Calculated properties

At the DFT-r2SCAN level, luzonite Ga3AlAs4 (P-43m) shows a directionally averaged linear thermal expansion coefficient α$_L$ at 1000 K of 6.8 ppm/K and a directionally averaged linear thermal expansion coefficient α$_L$ at 1300 K of 6.8 ppm/K. At the r²SCAN+rVV10 level, 1T-titanium ditelluride shows a directionally averaged linear thermal expansion coefficient α$_L$ at 100 K of 13.2 ppm/K, a directionally averaged linear thermal expansion coefficient α$_L$ at 200 K of 16.0 ppm/K, a directionally averaged linear thermal expansion coefficient α$_L$ at 300 K of 16.7 ppm/K, a directionally averaged linear thermal expansion coefficient α$_L$ at 400 K of 16.9 ppm/K, a directionally averaged linear thermal expansion coefficient α$_L$ at 500 K of 17.0 ppm/K and a directionally averaged linear thermal expansion coefficient α$_L$ at 700 K of 17.1 ppm/K. According to r²SCAN+rVV10, In$_3$AlSb$_4$ (P$\bar{4}$3m) has a directionally averaged linear thermal expansion coefficient α$_L$ at 1000 K of 5.6 ppm/K and a directionally averaged linear thermal expansion coefficient α$_L$ at 1300 K of 5.6 ppm/K. At the DFT-r2SCAN level, cubic perovskite strontium germanate shows a directionally averaged linear thermal expansion coefficient α$_L$ at 100 K of 5.3 ppm/K, a directionally averaged linear thermal expansion coefficient α$_L$ at 200 K of 9.6 ppm/K, a directionally averaged linear thermal expansion coefficient α$_L$ at 300 K of 11.7 ppm/K, a directionally averaged linear thermal expansion coefficient α$_L$ at 400 K of 12.7 ppm/K, a directionally averaged linear thermal expansion coefficient α$_L$ at 500 K of 13.2 ppm/K and a directionally averaged linear thermal expansion coefficient α$_L$ at 700 K of 13.8 ppm/K.